First-principles data

r2SCAN+U predicts that Na3TiCl6 (P21/c) has an elastic modulus c11 of 38.5 GPa, an elastic modulus c12 of 20.3 GPa, an elastic modulus c13 of 13.0 GPa, an elastic modulus c22 of 49.8 GPa, an elastic modulus c23 of 15.7 GPa and an elastic modulus c33 of 43.5 GPa. r2SCAN meta-GGA gives GaO6PbTe (P-31c, trigonal) a daylight transmission at 10 nm thickness of 76 %, a width of the hyperbolic region of 0.16 eV and an average interband contribution to Im(ε) in the 800–2500 nm range of 0.01. r2SCAN meta-GGA gives Ga4HfRu5 (P4/mmm, tetragonal) an imaginary dielectric function ε2 (interband only) at 0.5 eV of 54, an imaginary dielectric function ε2 (interband only) at 0.75 eV of 22, an imaginary dielectric function ε2 (interband only) at 1 eV of 12, an imaginary dielectric function ε2 (interband only) at 1.25 eV of 6.5, an imaginary dielectric function ε2 (interband only) at 1.5 eV of 6.1 and an imaginary dielectric function ε2 (interband only) at 2 eV of 10. r2SCAN meta-GGA predicts that O7Pr3Ru (Amm2, orthorhombic) has an elastic modulus c11 of 247 GPa, an elastic modulus c12 of 122 GPa, an elastic modulus c13 of 64.2 GPa, an elastic modulus c22 of 275 GPa, an elastic modulus c23 of 102 GPa and an elastic modulus c33 of 96.3 GPa. r2SCAN meta-GGA gives La6RhZn2 (P-62m, hexagonal) a ρλ along the worst axis of 36.7 ×10⁻¹⁶ Ω m² and a current spin polarisation P of 6 %. r2SCAN+rVV10 predicts that C8H6BrN (P-1, triclinic) has a formation energy per atom of 0.0 eV/atom. r2SCAN meta-GGA gives FeH8Mg2Sr (P-3m1, trigonal) a mean net atomic charge of Sr from Bader analysis of 1.55 e, a mean net atomic charge of Mg from Bader analysis of 1.68 e, a mean net atomic charge of Fe from Bader analysis of 0.11 e and a mean net atomic charge of H from Bader analysis of -0.63 e. r2SCAN meta-GGA predicts that GaIrRhZr (I-4m2, tetragonal) has a N_4d(EF) of Zr in states/(eV·Zr atom) of 0.24, a N_4d(EF) of Rh in states/(eV·Rh atom) of 0.22, a N_5d(EF) of Ir in states/(eV·Ir atom) of 0.17, a N_4s(EF) of Ga in states/(eV·Ga atom) of 0.020 and a N_4p(EF) of Ga in states/(eV·Ga atom) of 0.18. r2SCAN meta-GGA predicts that AlCr3V4 (P4/mmm, tetragonal) (remark: metallic, and in good metals electrons carry most of the heat) has a ratio of bulk modulus to shear modulus of 1.78, a longitudinal sound velocity of 5.97 km/s, a vt of 3.38 km/s, an average speed of sound of 3.76 km/s, a Debye temperature of 476 K and a κ_min of 1.3 W m-1 K-1. r2SCAN meta-GGA predicts that CHf4In2P (P-3m1, trigonal) has a ρλ along the worst axis of 39.9 ×10⁻¹⁶ Ω m². r2SCAN meta-GGA predicts that C3Cr2LaY (Cm, monoclinic) has a N_5d(EF) of La in states/(eV·La atom) of 0.47, a N_4f(EF) of La in states/(eV·La atom) of 0.064, a N_4d(EF) of Y in states/(eV·Y atom) of 0.46, a N_3d(EF) of Cr in states/(eV·Cr atom) of 0.98 and a N_2p(EF) of C in states/(eV·C atom) of 0.090. r2SCAN meta-GGA gives Dy2O3 (R-3c) an average atomic basin volume of dysprosium from Bader analysis of 13.9 Å³ and an average atomic basin volume of oxygen from Bader analysis of 14.9 Å³. r2SCAN+SOC gives SrSn2Se3 (Pmc21) a spin-orbit-induced spin splitting in the valence band of 43 meV, a k-linear spin-splitting coefficient of the valence band of 0.62 eV Å, a conduction-band spin splitting of 0.00 meV and a k-linear conduction-band spin-splitting coefficient of 0.18 eV Å. r2SCAN+rVV10 predicts that AgLuP2S6 (P-31c, trigonal) has an electron band mass of 1.60 m_0. r2SCAN+U predicts that In3UBr7 (P1) has a U atomic magnetic moment μ(U) of 1.98 μ_B. HSE06 hybrid DFT predicts that grattarolaite (Fe3O7P) (R3m, rhombohedral) has a calculated bandgap energy of 3.8 eV.